Calculated properties

| crystal | method | shortest bond between an Rh atom of the adsorbate and an Rh atom of the surface [angstrom] | shortest adsorbate-to-substrate C–Rh bond distance [angstrom] | d(Rh–C) in the adsorbate [angstrom] | longest C-C bond length in the adsorbate [angstrom] |
|---|---|---|---|---|---|
| Rh(CH2CHCHCH)/Rh(111) adsorption system | rev-vdW-DF2 | 2.47 | 2.08 | 1.97 | 1.47 |